{"compound": "Si vacancy near the interface of SiO2 on 4H-SiC(11-20)", "system": "at a depth of 2.2 Å in the 4H-SiC from interface 2, site bound to 4 C", "method": "TASK", "remark": "one site in one model; shallow levels aren't counted; the defect moves or rebonds away from this site; includes a wider rearrangement of the stack", "stable charge with the Fermi level at the VBM of 4H-SiC [e]": 2, "stable charge with the Fermi level at the CBM of 4H-SiC [e]": -2}